HSE06 predicts that La on Hf's site next to Ta on Hf's site in HfO2 [Pca21] (charge +1, spin 1/2, about C1 symmetry, nucleus: O with 3 Hf at 2.03 to 2.15 Å, 4.54 Å from the atom with the most spin) (remark: a lower, rearranged state exists; the electron may be partly the host's own) has an isotropic ¹⁷O hyperfine coupling a of -3.03 MHz, an axial ¹⁷O hyperfine coupling b (A∥ = a + 2b) of -3.59 MHz, a quadrupole coupling eQVzz/h of ¹⁷O of 1.55 MHz, a field-gradient asymmetry η of 0.57, a net spin on the atom (in its Voronoi cell) of 0.020 electrons and a net s spin on the atom (in its PAW sphere) of 0.001 electrons.

PBEsol on HSE06 geometries gives the (Zn_{Al} + Y_{Al}) complex in α-aluminum oxide [R3̄c, rhombohedral] (charge 0, spin 1/2, about C1 symmetry, nucleus: O with 3 Al at 1.87 to 1.98 Å, with the most spin) an isotropic ¹⁷O hyperfine coupling a of -26.7 MHz, an axial ¹⁷O hyperfine coupling b (A∥ = a + 2b) of -78.2 MHz, a quadrupole coupling eQVzz/h of ¹⁷O of -7.11 MHz and a net spin on the atom (in its Voronoi cell) of 0.491 electrons.